Computed values

| Formula | Symmetry | System | Functional | Result |
|---|---|---|---|---|
| Ta5HfN6 | P-3m1 | neutral interstitial N, 48-atom cell, chemical potentials of the pure elements | PET-OMAD-S (machine-learned potential) | formation enthalpy 3.05 eV |
| Ga2CuSc2(010) surface | C2/m | film thickness 8.2 Å | HISS | work function Φ 3.94 eV |